ZrTi3Ni2 in C2/m by r²SCAN => electronic DOS at the Fermi energy 0.81 per eV per atom
tetragonal Mn1 Ru2 V1 in P4/mmm, #123 by r²SCAN => G 123 GPa, Young's modulus of elasticity 314 GPa, Poisson coefficient 0.28, mass density 9.56 g/cm³, bulk modulus B 240 GPa, elastic anisotropy index Aᵁ 0.27
Ca2MgRh2In3 in Cm by r²SCAN => G 28.2 GPa, Young's modulus of elasticity 73.8 GPa, Poisson coefficient 0.31, mass density 6.13 g/cm³, bulk modulus B 62.5 GPa, elastic anisotropy index Aᵁ 1.1
orthorhombic Gd2 O12 W3 in Pbcn, #60 by r²SCAN => c-axis hole effective mass 20 mₑ, b-axis hole effective mass 36 mₑ, m*h,a 41 mₑ